r2SCAN+rVV10 run on B/P co-doped amorphous silica (3 B and 2 P per 14 Si, Si₂₈B₆P₄O₇₅ supercell), reaction Si-O + HBr → Si-Br + H-O of one molecule with one Si-O bond, attack at Si 4-fold coordinated by O, leaving O linked to 1 B and 1 Si with a 140° bond angle, one 1.6 Å bond chosen for low product energy (remark: not checked against measurements; the glass is a bond-switching model) finished: energy of the molecule beside the bond before it reacts (relative to the free gas and the empty glass) = -0.31 eV
PBE0-D3(BJ) on r2SCAN+rVV10 geometries run on amorphous Hf2Si2O5N2, reaction Si-O + NH3 → Si-NH2 + H-O of one molecule with one Si-O bond, at one 1.61 Å bond picked for a low transition state, with the attacked Si bonded to 3 O and 1 N, and the leaving O to 1 Si and 1 Hf at an angle of 166° to the bond (remark: not checked against measurements; a learned potential made the glass; other bonds change too; the search is unsure in glasses with a metal) finished: energy of the molecule beside the bond before it reacts (relative to the free gas and the empty glass) = -0.74 eV
r2SCAN+rVV10 run on non-crystalline Nb₂O₅, reaction Nb-O + H2 → Nb-H + H-O of one molecule with one Nb-O bond, single reaction site picked for a low TS: breaking bond 3.99 Å, first shell of attacked Nb 6 O, first shell of leaving O 2 Nb, angles to the bond at leaving atom 55° and 167° (remark: not checked against measurements; a learned potential made the glass; other bonds change too; the search is unsure in glasses with a metal; counted from a lower form of the glass) finished: energy of the molecule beside the bond before it reacts (relative to the free gas and the empty glass) = -0.03 eV
r2SCAN on r2SCAN+rVV10 geometries run on non-crystalline Al₃O₃N, reaction Al-N + NH3 → Al-NH2 + H-N of one molecule with one Al-N bond, reaction at Al having 1 Al–O and 3 Al–N bonds, cleaving a representative 1.91 Å bond to N that is 4-fold coordinated by Al at 87°, 113° and 114° to the cleaved bond (remark: not checked against measurements; a learned potential made the glass; other bonds change too; the search is unsure in glasses with a metal) finished: energy of the molecule beside the bond before it reacts (relative to the free gas and the empty glass) = 2.19 eV
rev-vdW-DF2 on r2SCAN+rVV10 geometries run on hydrogenated amorphous silicon carbonitride (SiCN:H) with 21% H (modelled as Si46N32C26H28), reaction Si-H + HCl → Si-Cl + H2 of one molecule with one Si-H bond, at one 1.49 Å bond picked as typical, with the attacked Si bonded to 1 H, 1 N and 2 C, and the leaving H to 1 Si (remark: not checked against measurements; the glass is a bond-switching model; other bonds change too; this glass's gap and easiest reactions may be those of defects) finished: energy of the molecule beside the bond before it reacts (relative to the free gas and the empty glass) = 0.65 eV
rev-vdW-DF2 on r2SCAN+rVV10 geometries run on non-crystalline Zr₂Al₂O₇, reaction Zr-O + NH3 → Zr-NH2 + H-O of one molecule with one Zr-O bond, single representative site, r(Zr–O) = 2.02 Å, 7 O on the attacked Zr, 1 Al + 2 Zr on the leaving O, angles to the bond 106°/121° (remark: not checked against measurements; a learned potential made the glass; other bonds change too; the search is unsure in glasses with a metal; includes a lasting rearrangement of the glass) finished: energy of the molecule beside the bond before it reacts (relative to the free gas and the empty glass) = 3.01 eV
r2SCAN on r2SCAN+rVV10 geometries run on non-crystalline Y₂Si₂O₇, reaction Si-O + NH3 → Si-NH2 + H-O of one molecule with one Si-O bond, reaction at Si in 4-fold O coordination, cleaving a representative 1.64 Å bond to O that is linked to 2 Si and 1 Y at 101° and 121° to the cleaved bond (remark: not checked against measurements; a learned potential made the glass; other bonds change too; the search is unsure in glasses with a metal; includes a lasting rearrangement of the glass) finished: energy of the molecule beside the bond before it reacts (relative to the free gas and the empty glass) = 2.47 eV
PBE0-D3(BJ) on r2SCAN+rVV10 geometries run on non-crystalline In₂O₃, reaction In-O + H2 → In-H + H-O of one molecule with one In-O bond, at one 2.13 Å bond chosen for a low-lying TS, where the attacked In has 5 O neighbors and the leaving O has 4 In, at 102°, 112° and 141° to the bond (remark: not checked against measurements; a learned potential made the glass; other bonds change too; the search is unsure in glasses with a metal; includes a lasting rearrangement of the glass) finished: energy of the molecule beside the bond before it reacts (relative to the free gas and the empty glass) = 0.59 eV
r2SCAN+rVV10 run on non-crystalline GeSe, reaction Ge-Ge + H2 → Ge-H + H-Ge of one molecule with one Ge-Ge bond, at one 2.5 Å bond picked for a low product, with the attacked Ge bonded to 3 Se and 1 Ge, and the leaving Ge to 4 Ge at angles of 82°, 107° and 112° to the bond (remark: not checked against measurements; a learned potential made the glass) finished: energy of the molecule beside the bond before it reacts (relative to the free gas and the empty glass) = 0.39 eV
PBE0-D3(BJ) on r2SCAN+rVV10 geometries run on amorphous AlN, reaction Al-N + H2S → Al-SH + H-N of one molecule with one Al-N bond, at one 1.84 Å bond picked for a low transition state, with the attacked Al bonded to 4 N, and the leaving N to 4 Al at angles of 87°, 119° and 125° to the bond (remark: not checked against measurements; a learned potential made the glass; other bonds change too; the search is unsure in glasses with a metal) finished: energy of the molecule beside the bond before it reacts (relative to the free gas and the empty glass) = 0.78 eV
rev-vdW-DF2 on r2SCAN+rVV10 geometries run on hydrogenated amorphous silicon carbide (SiC:H) with 42% H (modelled as Si40C44H60), reaction Si-C + CH3OH → Si-OCH3 + H-C of one molecule with one Si-C bond, at one 1.88 Å bond picked as typical, with the attacked Si bonded to 3 C and 1 Si, and the leaving C to 2 H and 2 Si at angles of 101°, 113° and 116° to the bond (remark: not checked against measurements; the glass is a bond-switching model) finished: energy of the molecule beside the bond before it reacts (relative to the free gas and the empty glass) = 0.08 eV
r2SCAN+rVV10 run on non-crystalline As₂Se₃, reaction As-As + HF → As-F + H-As of one molecule with one As-As bond, one 2.57 Å As–As bond picked for a low transition state, attacked As bonded to 2 Se and 1 As, leaving As bonded to 2 Se and 1 As at 93° and 104° to the bond (remark: not checked against measurements; a learned potential made the glass) finished: energy of the molecule beside the bond before it reacts (relative to the free gas and the empty glass) = -0.34 eV
rev-vdW-DF2 on r2SCAN+rVV10 geometries run on amorphous La2Si2O7, reaction Si-O + H2 → Si-H + H-O of one molecule with one Si-O bond, at one 1.63 Å bond picked as typical, with the attacked Si bonded to 4 O, and the leaving O to 1 Si and 2 La at angles of 103° and 134° to the bond (remark: not checked against measurements; a learned potential made the glass; other bonds change too; the search is unsure in glasses with a metal) finished: energy of the molecule beside the bond before it reacts (relative to the free gas and the empty glass) = 0.47 eV
PBE0-D3(BJ) on r2SCAN+rVV10 geometries run on amorphous Ta3N5, reaction Ta-N + CH3OH → Ta-OCH3 + H-N of one molecule with one Ta-N bond, at one 1.98 Å bond picked for a low transition state, with the attacked Ta bonded to 5 N, and the leaving N to 3 Ta at angles of 95° and 159° to the bond (remark: not checked against measurements; a learned potential made the glass; other bonds change too; the search is unsure in glasses with a metal) finished: energy of the molecule beside the bond before it reacts (relative to the free gas and the empty glass) = 0.27 eV
r2SCAN+rVV10 run on amorphous GeSe2, reaction Se-Se + H2 → Se-H + H-Se of one molecule with one Se-Se bond, at one 2.41 Å bond picked for a low transition state, with the attacked Se bonded to 1 Ge and 1 Se, and the leaving Se to 1 Se and 1 Ge at an angle of 96° to the bond (remark: not checked against measurements; a learned potential made the glass) finished: energy of the molecule beside the bond before it reacts (relative to the free gas and the empty glass) = 0.14 eV
rev-vdW-DF2 on r2SCAN+rVV10 geometries run on amorphous Si2N2O, reaction Si-O + H2S → Si-SH + H-O of one molecule with one Si-O bond, at one 1.64 Å bond picked as typical, with the attacked Si bonded to 1 O and 3 N, and the leaving O to 2 Si at an angle of 133° to the bond (remark: not checked against measurements; a learned potential made the glass; other bonds change too) finished: energy of the molecule beside the bond before it reacts (relative to the free gas and the empty glass) = 1.68 eV
rev-vdW-DF2 on r2SCAN+rVV10 geometries run on amorphous Si₄₀O₇₀ (SiOₓ, x = 1.75), reaction Si-O + H2 → Si-H + H-O of one molecule with one Si-O bond, site selected for a low-lying product state, Si–O distance 1.63 Å, first shell of 4 O for the attacked Si and 2 Si for the leaving O, Si–O–Si = 139° (remark: not checked against measurements; the glass is a bond-switching model) finished: energy of the molecule beside the bond before it reacts (relative to the free gas and the empty glass) = -0.10 eV
r2SCAN on r2SCAN+rVV10 geometries run on non-crystalline Zn₂SiO₄, reaction Zn-O + H2 → Zn-H + H-O of one molecule with one Zn-O bond, single representative site, r(Zn–O) = 1.94 Å, 4 O on the attacked Zn, 1 Si + 2 Zn on the leaving O, angles to the bond 101°/134° (remark: not checked against measurements; a learned potential made the glass; the search is unsure in glasses with a metal) finished: energy of the molecule beside the bond before it reacts (relative to the free gas and the empty glass) = 0.52 eV
rev-vdW-DF2 on r2SCAN+rVV10 geometries run on amorphous SiOCN containing 11 atomic percent hydrogen (modeled as Si₄₀O₄₀N₁₈C₁₀H₁₄), reaction Si-N + HBr → Si-Br + H-N of one molecule with one Si-N bond, single site selected for low ETS, d(Si–N) = 1.69 Å, attacked Si bonded to 2 O + 2 N, leaving N to 1 H + 2 Si at θ = 117°, 135° from this bond (remark: not checked against measurements; the glass is a bond-switching model) finished: energy of the molecule beside the bond before it reacts (relative to the free gas and the empty glass) = -0.46 eV
PBE0-D3(BJ) on r2SCAN+rVV10 geometries run on phosphosilicate glass with one P to eight Si (modelled as Si32P4O74), reaction P-O + H2S → P-SH + H-O of one molecule with one P-O bond, at one 1.56 Å bond picked as typical, with the attacked P bonded to 4 O, and the leaving O to 1 P and 1 Si at an angle of 153° to the bond (remark: not checked against measurements; the glass is a bond-switching model) finished: energy of the molecule beside the bond before it reacts (relative to the free gas and the empty glass) = 0.27 eV
PBE0-D3(BJ) on r2SCAN+rVV10 geometries run on non-crystalline GeS₂, reaction Ge-S + H2S → Ge-SH + H-S of one molecule with one Ge-S bond, attack at the Ge of one GeS4 unit, 2.26 Å bond taken as typical, leaving S shared by 2 Ge with a bridging angle of 82° (remark: not checked against measurements; a learned potential made the glass) finished: energy of the molecule beside the bond before it reacts (relative to the free gas and the empty glass) = 0.67 eV
PBE0-D3(BJ) on r2SCAN+rVV10 geometries run on silicon-rich hydrogenated amorphous silicon nitride (SiN:H) with 13% H (modelled as Si52N56H16), reaction Si-H + NH3 → Si-NH2 + H2 of one molecule with one Si-H bond, at one 1.49 Å bond picked as typical, with the attacked Si bonded to 1 H, 2 N and 1 Si, and the leaving H to 1 Si (remark: not checked against measurements; the glass is a bond-switching model) finished: energy of the molecule beside the bond before it reacts (relative to the free gas and the empty glass) = 0.81 eV
rev-vdW-DF2 on r2SCAN+rVV10 geometries run on non-crystalline Al₂SiO₅, reaction Al-O + NH3 → Al-NH2 + H-O of one molecule with one Al-O bond, one bond selected for low ETS, r = 1.7 Å, CN(attacked Al) = 4 O, CN(leaving O) = 2 Al, θ(Al–O–Al) = 126° (remark: not checked against measurements; a learned potential made the glass; other bonds change too; the search is unsure in glasses with a metal) finished: energy of the molecule beside the bond before it reacts (relative to the free gas and the empty glass) = -0.75 eV
PBE0-D3(BJ) on r2SCAN+rVV10 geometries run on amorphous silicon oxyfluoride (SiOF) whose F atomic fraction is 7% (represented by Si₃₆F₈O₆₈), reaction Si-O + HBr → Si-Br + H-O of one molecule with one Si-O bond, site selected for a low-lying product state, Si–O distance 1.63 Å, first shell of 4 O for the attacked Si and 2 Si for the leaving O, Si–O–Si = 128° (remark: not checked against measurements; the glass is a bond-switching model) finished: energy of the molecule beside the bond before it reacts (relative to the free gas and the empty glass) = 0.17 eV